Simulation summary

According to DFT (PBEsol), the Ge_P defect (4-fold site) in orthorhombic WP₂ (site fraction 1/24) has an average DOS within approximately ±0.4 eV of the Fermi level of 0.207 states/eV per atom.
According to WC, TiRu (space group R3̄m) has an average DOS within approximately ±0.4 eV of the Fermi level of 0.282 states/eV per atom.
According to DFT-LDA, CdSn5O6 (space group Pmm2) has an average DOS within approximately ±0.4 eV of the Fermi level of 0.134 states/eV per atom.
At the DFT (PBEsol) level, Pb₃HgNa₄Li₈ (space group Pm3̄m) shows an average DOS within approximately ±0.4 eV of the Fermi level of 0.362 states/eV per atom.
According to DFT (PBEsol), the neutral V_Au defect in AgAuMg₆ (space group P4/mmm) (32-atom supercell) has an average DOS within approximately ±0.4 eV of the Fermi level of 0.335 states/eV per atom.
At the DFT (PBE) level, the neutral V_Li defect (next to 5 Li and 3 Sn) in Sn₂Li₅ (space group R3̄m) (28-atom supercell) shows an average DOS within approximately ±0.4 eV of the Fermi level of 0.204 states/eV per atom.
At the DFT (PBE) level, the B_C defect (next to 5 Al) in Hf₂Al₄C₅ (space group C2/m) (site fraction 1/15) shows an average DOS within approximately ±0.4 eV of the Fermi level of 0.202 states/eV per atom.
According to DFT (PBEsol), the Sb_W defect in delta-WN (25% Sb-doped) has an average DOS within approximately ±0.4 eV of the Fermi level of 0.363 states/eV per atom.
At the DFT (PBEsol) level, Mo₇WN₈ (space group P6̄m2) shows an average DOS within approximately ±0.4 eV of the Fermi level of 0.409 states/eV per atom.
According to DFT (r2SCAN), Ti₂NbHfO₈ (space group P1) (remark: doubtful) has an average DOS within approximately ±0.4 eV of the Fermi level of 0.284 states/eV per atom.
At the DFT (PBE) level, half-Heusler PtMgSb shows an average DOS within approximately ±0.4 eV of the Fermi level of 0.398 states/eV per atom.
At the DFT-LDA level, vanadium substituting for Ti in TiZrHfN₃ (space group P3m1) (+3% biaxial strain in the (0001) plane, 1/4 doping) shows an average DOS within approximately ±0.4 eV of the Fermi level of 0.382 states/eV per atom.
According to DFT (r2SCAN), the Hf_Ti defect in delta-TiH₂ (space group Fm3̄m) (site fraction 1/16) has an average DOS within approximately ±0.4 eV of the Fermi level of 0.447 states/eV per atom.
According to DFT (PBEsol), NbTaSe₈ (space group P422) has an average DOS within approximately ±0.4 eV of the Fermi level of 0.261 states/eV per atom.
At the DFT-LDA level, CsCl-type CoSi shows an average DOS within approximately ±0.4 eV of the Fermi level of 0.780 states/eV per atom, a spin polarization around the Fermi energy of -20.88 % and a largest single-site spin moment (m_max) of 0.332 μB.
According to DFT (r2SCAN), Sn substituting for Al (next to 4 N) in Ga4Al2N5P (space group P3m1) (1 in 8) has an average DOS within approximately ±0.4 eV of the Fermi level of 0.061 states/eV per atom.